Q: What does RPA@PBEsol give for Mn4AlC2As (P-6m2) (spin-paired calculation) (remark: doubtful: it includes the strain energy of another functional's geometry)?
A: The total energy relative to the ferromagnetically initialized calculation is 166.5 meV per Mn atom.

Q: What does SOGGA give for Ca3Mn2N4 (C2/m) (spin-paired calculation) (remark: doubtful: it includes the strain energy of another functional's geometry)?
A: The total energy relative to the ferromagnetically initialized calculation is 1.15 meV per Mn atom.